First-principles data

Within rev-vdW-DF2, SiH3SiH2SiH2 adsorbed on Si-terminated tetragonal MoSi2(112) precovered with 16.9 Si per nm² (1.24 nm² cell) (remark: the surface itself rearranges; the layer rearranges into a lower form than its reference; the layer has a lower arrangement that the search missed) is found to have a nearest-neighbor distance from adsorbate Si to surface Si of 2.36 Å, a longest Si–H bond in the adsorbed species of 1.50 Å and a r_max(Si–Si), adsorbate-internal bonds of 2.36 Å.
Within rev-vdW-DF2, SiF on the Si-terminated C49-TiSi2(021) surface (a < c < b) is found to have a nearest-neighbor distance from adsorbate Si to surface Si of 2.48 Å, a shortest Si–Ti bond length between adsorbate and surface of 2.69 Å and a F-Si bond length of the adsorbed species of 1.62 Å.